First-principles data

Task: estimate the r2SCAN meta-GGA result for H2PbSr3 (Cmcm).
Answer: volume 27 Å³/atom

Q: What does OFR2 give for BaLa2Se3 (P-3m1) (remark: doubtful: the cell isn't fully relaxed)?
A: The volume is 30 Å³/atom.

Q: What does DFT (PBEsol) give for AsLaPdRhSb (P4/nmm)?
A: The volume is 20 Å³/atom.

Task: estimate the DFT (PBEsol) result for ordered PtS1.5Te0.5 (P-1) (at 0.5 GPa).
Answer: volume 20 Å³/atom

Task: estimate the r2SCAN meta-GGA result for KNaPRb (P6_3mc).
Answer: volume 32 Å³/atom

Q: What does PET-OMat-S (machine-learned potential) give for BrCl5In2V (I4mm)?
A: The volume is 29 Å³/atom.

Task: estimate the PET-MAD-S 1.6+D3(BJ) (machine-learned potential) result for ordered Mg0.25Zn0.75Po (P-43m).
Answer: volume 32 Å³/atom

Task: estimate the rVV10 result for COS (R3m) (+2% biaxial strain in the (10-10) plane).
Answer: volume 21 Å³/atom

Q: What does HSE06 hybrid DFT give for Al4Cr (I4/m)?
A: The volume is 14 Å³/atom.

Q: What does BLYP give for Ga4InN2P2Sb (Cm) (at 2.5 GPa)?
A: The volume is 20 Å³/atom.

Task: estimate the r2SCAN meta-GGA result for Lu4O9Sr3 (R3).
Answer: volume 15 Å³/atom

Task: estimate the DFT (PBEsol) result for CSc6 (P-31m).
Answer: volume 21 Å³/atom

Q: What does vdW-DF3-opt2 give for AuS3SrY (C2/m)?
A: The volume is 23 Å³/atom.

Q: What does DFT (PBEsol) give for CPb2Si (R3m) (at 1 GPa)?
A: The volume is 21 Å³/atom.

Task: estimate the PET-OMAD-S (machine-learned potential) result for Hf2InP (P63/mmc) (+0.75% biaxial strain in the (0001) plane).
Answer: volume 20 Å³/atom

Q: What does r2SCAN meta-GGA give for CuAuIn3 (P2/m)?
A: The volume is 21 Å³/atom.